| compound | case | method | remark | A_iso(¹⁷⁷Hf) [MHz] | ¹⁷⁷Hf dipolar HFC A_dip (A∥ = A_iso + 2A_dip) [MHz] |
|---|---|---|---|---|---|
| m-HfO2 | vacancy–tungsten defect pair (VO–WHf), charge -2, spin 1, on the O site with 3 Hf at a mean 2.08 Å, about C1 symmetry, nucleus: Hf with 6 O at 2.07 to 2.40 Å and 1 W at 2.77 Å, 2.77 Å from the atom with the most spin | DD-PBE0 on HSE06 geometries | hardly checked against measurements for such a metal; the ground state is unsure; the isotropic part lacks core polarization | -11.4 | 2.35 |